DFT results

1. Ta(100)/monolayer Bi₂Se₃ contact: r²SCAN+rVV10 with HSE06 band edges (remark: the sheet didn't stay whole; this method failed a lab check: a barrier's change between two contacts, against spectra) p-type barrier height 1.46 eV
2. Cd₃Au deposited on a-Al₂O₃: r²SCAN with HSE06 band edges (remark: a learned potential made the glass; doubtful) p-type barrier height 4.50 eV
3. GaSi deposited on a-Al₂O₃: r²SCAN with HSE06 band edges (remark: a learned potential made the glass; doubtful) p-type barrier height 4.47 eV
4. CdNi on amorphous Al2O3: r²SCAN with HSE06 band edges (remark: a learned potential made the glass; doubtful) p-type barrier height 4.49 eV
5. Pb₃Cr deposited on a-HfO₂: r²SCAN with HSE06 band edges (remark: a learned potential made the glass; doubtful) p-type barrier height 3.89 eV
6. Ba₃Co deposited on a-HfO₂: r²SCAN with HSE06 band edges (remark: a learned potential made the glass; doubtful) p-type barrier height 4.58 eV
7. monolayer BiOCl on In(001): r²SCAN+rVV10 with HSE06 band edges (remark: this method failed a lab check: a barrier's change between two contacts, against spectra) p-type barrier height 3.81 eV
8. amorphous Al0.5In0.5O0.91N0.39 on GaN: r²SCAN with hybrid band edges (remark: a learned potential made the glass) valence-band offset (GaN minus Al₀.₅In₀.₅O₀.₉₁N₀.₃₉) 0.0930 eV
9. Be₃Y deposited on a-SiO₂: r²SCAN with HSE06 band edges (remark: a learned potential made the glass; doubtful) p-type barrier height 6.06 eV
10. 4H-SiC–a-Nb₀.₇Zr₀.₃O₂.₃₅ interface: r²SCAN with hybrid band edges (remark: a learned potential made the glass) valence-band offset (4H-SiC minus Nb₀.₇Zr₀.₃O₂.₃₅) 2.26 eV
11. Co deposited on a-SiO₂: r²SCAN with HSE06 band edges (remark: a learned potential made the glass; doubtful) p-type barrier height 5.00 eV
12. Ir3Mo on amorphous HfO2: r²SCAN with HSE06 band edges (remark: a learned potential made the glass; doubtful) p-type barrier height 3.28 eV
13. Cu₃Sn(001) deposited on Pb₂ZrTiO₆(100) [perovskite (110)]: r²SCAN+rVV10 with HSE06 band edges (remark: this method failed a lab check: a barrier's change between two metals on one substrate) p-type barrier height 2.17 eV
14. IrLa deposited on a-ZrO₂: r²SCAN with HSE06 band edges (remark: a learned potential made the glass; doubtful) p-type barrier height 4.30 eV
15. Al₃W deposited on a-ZrO₂: r²SCAN with HSE06 band edges (remark: a learned potential made the glass; doubtful) p-type barrier height 4.24 eV
16. CoSi₂(111)/monolayer PbI₂ contact: r²SCAN+rVV10 with HSE06 band edges (remark: this method failed a lab check: a barrier's change between two contacts, against spectra) p-type barrier height 1.87 eV
17. AuHf on amorphous Al2O3: r²SCAN with HSE06 band edges (remark: a learned potential made the glass; doubtful) p-type barrier height 4.57 eV
18. amorphous Y0.9Si0.1O1.55 on 4H-SiC: r²SCAN with hybrid band edges (remark: a learned potential made the glass) valence-band offset (4H-SiC minus Y₀.₉Si₀.₁O₁.₅₅) 2.22 eV
19. 4H-SiC–a-Ti₀.₇Sr₀.₃O₁.₇ interface: r²SCAN with hybrid band edges (remark: a learned potential made the glass) valence-band offset (4H-SiC minus Ti₀.₇Sr₀.₃O₁.₇) 2.23 eV
20. Re₃Lu deposited on a-Al₂O₃: r²SCAN with HSE06 band edges (remark: a learned potential made the glass; doubtful) p-type barrier height 4.90 eV
21. Os₃Pt deposited on a-SiO₂: r²SCAN with HSE06 band edges (remark: a learned potential made the glass; doubtful) p-type barrier height 4.49 eV
22. Ni₃N(0001) deposited on CsPbCl₃(100): r²SCAN+rVV10 with HSE06 band edges (remark: this method failed a lab check: a barrier's change between two metals on one substrate) p-type barrier height 0.777 eV
23. Pt(100) deposited on PbS(100), fit 3: r²SCAN+rVV10 with HSE06 band edges (remark: this method failed a lab check: a barrier's change between two metals on one substrate) p-type barrier height 0.506 eV
24. amorphous Ca0.9B0.1O1.05 on GaN: r²SCAN with hybrid band edges (remark: a learned potential made the glass) valence-band offset (GaN minus Ca₀.₉B₀.₁O₁.₀₅) 0.541 eV
25. GaN–a-Al₂Hf₂O₇ interface: r²SCAN with hybrid band edges (remark: a learned potential made the glass) valence-band offset (GaN minus Al₂Hf₂O₇) 1.13 eV
26. I4/m Ta4N5(100) on C2/m BiSe2(10-1): r²SCAN+rVV10 with HSE06 band edges (remark: this method failed a lab check: a barrier's change between two metals on one substrate) p-type barrier height 0.145 eV
27. AuMo deposited on a-HfO₂: r²SCAN with HSE06 band edges (remark: a learned potential made the glass; doubtful) p-type barrier height 3.56 eV
28. Zr₃Al deposited on a-ZrO₂: r²SCAN with HSE06 band edges (remark: a learned potential made the glass; doubtful) p-type barrier height 4.23 eV
29. 4H-SiC–a-Nb₂Sr₂O₇ interface: r²SCAN with hybrid band edges (remark: a learned potential made the glass) valence-band offset (4H-SiC minus Nb₂Sr₂O₇) 2.97 eV
30. amorphous Ta0.6La0.4O2.1 on 4H-SiC: r²SCAN with hybrid band edges (remark: a learned potential made the glass) valence-band offset (4H-SiC minus Ta₀.₆La₀.₄O₂.₁) 2.42 eV
31. Sn₃Pt deposited on a-ZrO₂: r²SCAN with HSE06 band edges (remark: a learned potential made the glass; doubtful) p-type barrier height 3.65 eV
32. Ru₃Pt deposited on a-ZrO₂: r²SCAN with HSE06 band edges (remark: a learned potential made the glass; doubtful) p-type barrier height 3.27 eV